{"compound": "Cd4Hg6Se4Te5S", "space_group": "Pm", "method": "DFT-r2SCAN", "excess enthalpy over a mechanical mixture of R3m Cd2Hg3Se2Te3 and R3m Cd2Hg3Se2S3 [meV atom⁻¹]": -6.358}